La3Ga3Ge (Imm2, #44) by r2SCAN -> saturation magnetisation μ_0M_s 0.068 T, P(EF) 29 %
La2Mg17 (P63/mmc, #194) by r2SCAN -> elastic shear modulus 30.5 GPa, Young's modulus E 73.1 GPa, Poisson's ratio 0.20, mass density 2.44 g cm⁻³, inverse volume compressibility 40.1 GPa, universal anisotropy index (5G_V/GR + KV/KR − 6) 0.04
ScHfPd4Ga2 (P-6m2, #187) by r2SCAN -> plasma energy 4.68 eV, vF,rms 5.05 ×10⁵ m/s, resistivity–mean free path product (ρλ) 12.1 ×10⁻¹⁶ Ω m², ωp,min 3.27 eV, largest principal value of ωp 5.25 eV, ρ × λ (best axis) 9.94 ×10⁻¹⁶ Ω m²
K2Hg2IrO6 (C2/m) by r2SCAN -> E_above_hull 36 meV atom⁻¹, cohesive energy 3.37 eV/atom, mass density 6.07 g cm⁻³, formation energy with SOC -0.941 eV/atom
Hf2NiSn (P21/m, #11) by r2SCAN -> absorption cross section per unit volume of a small sphere in water from 400 to 700 nm 17 μm²/μm³, absorption cross section per unit volume of a small sphere in water from 700 to 1350 nm 7.1 μm²/μm³
Y3Rh2Ge4 (C2/m, #12) by r2SCAN -> formation enthalpy -1.0 eV/atom
ZrTaMn (Imma, #74) by r2SCAN -> absolute value of the spin moment μS at the Mn site (SOC included) 2.94 μB
Ni3PtO (Pm-3m, #221) by r2SCAN -> absorption cross section per unit volume of a small sphere in water from 400 to 700 nm 18 μm²/μm³, absorption cross section per unit volume of a small sphere in water from 700 to 1350 nm 4.7 μm²/μm³